{"formula": "argutite (GeO2)", "case": "Ir atom occupying a Ge lattice site, charge 0, spin 1/2, about D2h symmetry, nucleus: Ir with 6 O at 1.94 to 1.97 Å, part of the defect and with the most spin", "xc": "HSE06 hybrid DFT", "remark": "transition-metal guests' couplings missed their lab check; much of the isotropic part may be the PAW potential's error; the PAW potential made test molecules' isotropic parts too large; the orbital term is left out, and may be large; the isotropic part lacks core polarization; in a test radical the isotropic part was over 25% off the all-electron value", "isotropic hyperfine constant a_iso of iridium-193 [MHz]": -75.1}